DFT results

* SrAuZn2In (space group I4mm): r2SCAN meta-GGA optical reflectivity R at 450 nm 66 %, optical reflectivity R at 550 nm 68 %, optical reflectivity R at 633 nm 70 %, optical reflectivity R at 650 nm 69 %
* Nb2O3F3 (space group R-3m): r2SCAN meta-GGA optical reflectivity R at 450 nm 7 %, optical reflectivity R at 550 nm 1 %, optical reflectivity R at 633 nm 13 %, optical reflectivity R at 650 nm 27 %